B on Si's site with added H near the interface of SiO2 on the polar faces of 4H-SiC, 3.7 Å into the 4H-SiC from interface 1, the Si face, (0001), of 4H-SiC against SiO2 by r2SCAN meta-GGA (remark: one site in one model; shallow levels aren't counted) -> thermodynamically stable charge state over the entire 4H-SiC band gap 0.00 e